Ti2Rh2BiSb (space group Pm) was studied in r2SCAN meta-GGA, where its first-order pressure coefficient of the electronic gap equals 5.0 meV/GPa, its calculated derivative of the band gap with respect to ln V equals -0.73 eV, its calculated volume deformation potential of the minimum direct band gap equals -0.77 eV and its hydrostatic bulk modulus equals 145 GPa.
Within r2SCAN meta-GGA, AgNi₆W (space group P4/mmm) is found to have a bulk elastic modulus of 216 GPa.
Within r2SCAN meta-GGA, Sr2ZnUS5 (space group Cmc21) is found to have a mh* (∥ a) of 0.66 m0 and a m*h,∥c of 4.4 m0.
AlCuAu₂ (space group Cm) was studied in r2SCAN meta-GGA, where its absolute value of eQV_zz/h at the aluminum nucleus equals 1.74 MHz and its maximum aluminum nuclear quadrupole resonance (NQR) frequency equals 0.483 MHz.